Computed values

DFT (PBE) predicts that Pb5S2I6 (C2/m) has a formation energy from the elements of -0.61 eV atom⁻¹.

r2SCAN meta-GGA gives CePd3Si2 (Imma) a formation energy from the elements of -0.81 eV atom⁻¹.

r2SCAN meta-GGA gives Cu2GdCaGe2 (P-3m1) a formation energy from the elements of -0.62 eV atom⁻¹.

r²SCAN+rVV10 gives CrNiO3 (R3c) a formation energy from the elements of -1.82 eV atom⁻¹.

DFT (PBE) predicts that SnNb2Ta (P42/mmc) has a formation energy from the elements of -0.13 eV atom⁻¹.

r2SCAN meta-GGA predicts that In2BaGe6 (P2/m) has a formation energy from the elements of -0.17 eV atom⁻¹.

r2SCAN meta-GGA gives Pt2Pd3Cs4 (P63/mmc) a formation energy from the elements of 0.10 eV atom⁻¹.

r²SCAN+U gives TiFeKO4 (Pc) a formation energy from the elements of -2.41 eV atom⁻¹.

r2SCAN meta-GGA predicts that LiV3S4 (P-3m1) has a formation energy from the elements of -1.34 eV atom⁻¹.

r2SCAN meta-GGA gives EuAu (Cmcm) a formation energy from the elements of -0.87 eV atom⁻¹.

r²SCAN+rVV10 predicts that Tl2PbCl6 (P21/c) has a formation energy from the elements of -1.11 eV atom⁻¹.

r²SCAN+rVV10 gives NbRbO3 (R3m) a formation energy from the elements of -2.77 eV atom⁻¹.

DFT (PBE) predicts that RuRh4Ga5 (C2/m) has a formation energy from the elements of -0.62 eV atom⁻¹.

r2SCAN meta-GGA gives AlAuPd2 (P4/mmm) a formation energy from the elements of -0.64 eV atom⁻¹.

r2SCAN meta-GGA predicts that Ruddlesden-Popper Co2K3F7 has a formation energy from the elements of -2.66 eV atom⁻¹.

DFT (PBE) predicts that Sr2MnPdSi (Cmcm) has a formation energy from the elements of -0.41 eV atom⁻¹.

r2SCAN meta-GGA predicts that UO3 (C2/m) has a formation energy from the elements of -3.22 eV atom⁻¹. As measured, UO3 (δ, Pm-3m) has a formation enthalpy of -1213.7 kJ/mol (powder, 298.15 K, solution calorimetry).

HSEsol predicts that ZrCdCu2Te4 (P-42m) has a formation energy from the elements of -0.59 eV atom⁻¹.

r2SCAN meta-GGA gives ZrSrF6 (Pmn21) a formation energy from the elements of -4.15 eV atom⁻¹.

r2SCAN meta-GGA predicts that Ti3CrN4 (Pm-3m) has a formation energy from the elements of -1.65 eV atom⁻¹.

DFT (PBE) gives PtNi3 (I4/mmm) a formation energy from the elements of -0.07 eV atom⁻¹.

DFT (PBE) gives BaTm2O4 (P21/m) a formation energy from the elements of -3.31 eV atom⁻¹.

r2SCAN meta-GGA predicts that Bi2PbCs2 (Ibam) has a formation energy from the elements of -0.38 eV atom⁻¹.

r2SCAN meta-GGA predicts that AgFeC2O6 (R-3) has a formation energy from the elements of -1.31 eV atom⁻¹.